Calculated properties

crystal; symmetry; method; frequency of the lowest Γ-point optical mode (negative values denote imaginary frequencies) [cm-1]
PdB; I4/mmm; SevenNet-l3i5 (machine-learned potential); 122.1